First-principles data

Crystal  Symmetry  Theory  Remark  ΔH$_{mix}$ relative to CaAs$_2$ (P21/m) and CaP$_2$ (P21/m) [meV per atom]
Ca$_4$AsP$_7$  Cm  PBEsol  doubtful: the cell and its end members may not have kept one structure  -5.834